Simulation summary

At the RPBE//rev-vdW-DF2 level, Ru(10-15) with adsorbed CH3CHNHCH3 (remark: the same calculation in rev-vdW-DF2 missed its lab check) shows a formation energy (against CH4(g), NH3(g) and H2(g)) of 2.39 eV. According to HSE06 (relaxed in HSE06), O_i in a-InGaZnO4 (at a site where it rests at charge 0 as a peroxide ion, with O bonded to Ga at 1.94 Å, Ga at 2.32 Å, and O bonded to Ga at 1.89 Å, Zn at 2.27 Å, Zn at 2.36 Å, Fermi level at the conduction band minimum, against ½O2) (remark: a learned potential made the glass; not checked against measurements, and a related check on crystals missed; one site in one model) has a formation energy (charge 0) of 1.13 eV, a formation energy (charge -1) of 0.52 eV and a formation energy (charge -2) of -1.18 eV.